Computed values

According to MS-B86bl, tetragonal Pd3FeCu2 in P4/mmm, No. 123 has a net moment of 0.65 μB/atom.